Task: estimate the harmonic transition-state theory on RPBE//rev-vdW-DF2 result for the reaction CoCp(CO)2* → CoCp(CO)* + CO* on Si-terminated CoSi2(111) precovered with 3.4 (Cp) per nm² (in-plane cell area 1.49 nm²) (remark: the barrier may be far too high, as the path may not begin at the reactant's lowest pose; the layer rearranges into a higher form than its reference, and a lower one may exist; the search may have missed a lower arrangement of the layer; may be too fast, as any rise to the separated fragments isn't counted).
Answer: log10 of the probability of reaction per impinging gas molecule at 300 °C, provided the layer does not block it -33.0

Q: What does harmonic transition-state theory on optB88-vdW//rev-vdW-DF2 give for O2* → 2 O* on PF3-precovered Ru(0001) (2.9 PF3/nm²) (in-plane cell area 1.02 nm²) (remark: the same calculation in rev-vdW-DF2 missed its lab check on clean surfaces' barriers; any barrier to entering the layer is left out; the saddle is mainly another motion than the bond's breaking)?
A: The log10 of the probability of reaction per impinging gas molecule at 300 °C, provided the layer does not block it is 0.0.

Task: estimate the harmonic transition-state theory on rev-vdW-DF2 result for the reaction TaI5* → TaI4* + I* on Al-terminated Al3Ta(110) precovered with 5.7 I per nm² (1.4 nm² cell) (remark: this method missed its lab check on clean surfaces' barriers; the layer rearranges into a higher form than its reference, and a lower one may exist; any barrier to entering the layer is left out; no saddle was found on the path; may be too fast, as any rise to the separated fragments isn't counted).
Answer: log10 of the probability of reaction per impinging gas molecule at 300 °C, provided the layer does not block it -3.7

Task: estimate the harmonic transition-state theory on r²SCAN+rVV10//rev-vdW-DF2 result for the decomposition of SiCl3OH* to SiCl2OH* + Cl* over silicon-terminated Mo3Si(110) with preadsorbed oxygen (11.8 atoms/nm²) (in-plane cell area 1.35 nm²) (remark: the same calculation in rev-vdW-DF2 missed its lab check on clean surfaces' barriers; the layer has a lower arrangement that the search missed; the surface itself rearranges).
Answer: log10 of the probability of reaction per impinging gas molecule at 300 °C, provided the layer does not block it -7.9